PBEsol on r2SCAN geometries gives dissolved Pd in ZrSi2 in Cmcm (rich limits set by the pure elements or spontaneous vacancies, ignoring other compounds) (remark: the same calculation in r2SCAN missed its lab check) an equilibrium activation energy of diffusion by Zr vacancies, from its most stable site (Zr-rich) of 11.56 eV, an equilibrium activation energy of diffusion by Si vacancies, from its most stable site (Zr-rich) of 1.75 eV, an equilibrium activation energy of diffusion by Zr vacancies, from its most stable site (Si-rich) of 5.87 eV and an equilibrium activation energy of diffusion by Si vacancies, from its most stable site (Si-rich) of 2.89 eV.